Formula & System & Theory & Remark & Result \\
\hline
interstitial C at the asymmetric 40.5° grain boundary (5 -14 3)/(-5 -13 6) (Σ23) in bcc Mo & site ranked 25 of 82 from the most stable by a learned potential, 0.66 solute atoms per nm² & LAK + Landauer transport & the same calculation in r2SCAN missed its lab check on pure metals' clean boundaries & solute contribution to the specific grain boundary resistance 0.080 fΩ m²; areal resistance 1.06 fΩ m²; mean electron reflection probability for incidence from the (5 -14 3) grain 55.7 %; mean electron reflection probability for incidence from the (-5 -13 6) grain 54.9 %; area-normalised Landauer conductance, G/A 0.5239 ×10¹⁵ S/m² \\
fcc Cu Σ3(112)[1-10] symmetric tilt GB with H solute & interstitial impurity, 3.19 impurity atoms per nm² & PBEsol + Landauer transport & the same calculation in r2SCAN missed its lab check on pure metals' clean boundaries; may not be converged & solute contribution to the specific grain boundary resistance 0.074 fΩ m²; areal resistance 0.178 fΩ m²; average electron reflection coefficient 16.7 %; area-normalised Landauer conductance, G/A 0.9396 ×10¹⁵ S/m² \\
Al at the symmetric (11-21)[1-100] tilt GB in Ru (hcp) & substitutional solute on the Ru site, 2.39 atoms nm⁻² & r2SCAN + Landauer transport & this method missed its lab check on pure metals' clean boundaries; may not be converged & solute contribution to the specific grain boundary resistance 0.138 fΩ m²; areal resistance 0.535 fΩ m²; average electron reflection coefficient 45.6 %; area-normalised Landauer conductance, G/A 0.8529 ×10¹⁵ S/m² \\